## hexagonal SnTi₂ (101̄0) surface (P6₃/mmc), 16.3 Å film
PBEsol results
surface energy: 1.9 J/m2